Crystal & Symmetry & Theory & Remark & Mean atomic volume [Å³/atom] \\
\hline
In2GaP2Sb & Cm & GGA-PBEsol & doubtful: it relaxed to a cell whose proportions differ from the given one's by over 8% & 26.2 \\